Simulation summary

formula  space group  case  theory  ionization energy [eV]
scheelite-type yttrium orthovanadate  -  (112) slab, terminated by O over O, from the bulk band edges  r2SCAN  7.60
ScSnTaO6  P4_2nm  (110) surface, top layer 3 O, then Sc2Sn2Ta2O6, from the bulk band edges  HSE06  8.62
CsPb(CO3)F  P-6m2  (0001) surface, ending in CsF over PbCO3, from the bulk band edges  HSE06  4.06
LiBa2Cu3O6  Fmmm  (111) surface, ending in O over LiCu2O3, from the bulk band edges  HSE06  5.76
Ag2Al2TeSe3  C2  (110) surface, ending in Ag over Se, from the bulk band edges  HSE06  6.06
BS2  P21/c  (001) surface, ending in BS2 over BS2, from the bulk band edges  r²SCAN+rVV10  6.11
monoclinic LaAgW$_{2}$O$_{8}$ (silver lanthanum tungstate)  C2/m  (11$\bar{1}$) slab, terminated by O over O, from the bulk band edges  HSE06  8.43
triclinic BaTi$_{6}$O$_{13}$ (barium hexatitanate)  P$\bar{1}$  (001) slab, terminated by 2 O over Ti, from the bulk band edges  r2SCAN  7.48
BaCoO2  P3121  (01-12) surface, ending in O over O and Co, from the bulk band edges  r²SCAN+U  4.16
TlSbTe2  R-3m  (10-14) surface, ending in Te over TlSb, from the bulk band edges  r²SCAN+rVV10  4.38
monoclinic Ag$_{2}$In$_{2}$Te$_{3}$S  C2  (110) slab, terminated by Ag over Te, from the bulk band edges  HSE06  5.58
Co2(TeO3)F2  Pnma  (001) surface, ending in Te over 2 O (out of O2F2), 2 F (out of O2F2), O and 2 Co, from the bulk band edges  HSE06  6.62
RbSbF6  R-3  (10-11) surface, ending in half a plane of Rb over F, from the bulk band edges  r2SCAN  8.45
BaV3O8  P-1  (102) surface, ending in half a plane of O over O, from the bulk band edges  r²SCAN+U  6.31
harmunite (calcium ferrite)  -  (101) slab, terminated by O (out of FeO) over O, Fe (out of FeO) and Ca, from the bulk band edges  HSE06  7.26
orthorhombic Li$_{3}$AuS$_{2}$  Ibam  (121) slab, terminated by half a layer of Au over Li, from the bulk band edges  HSE06  4.94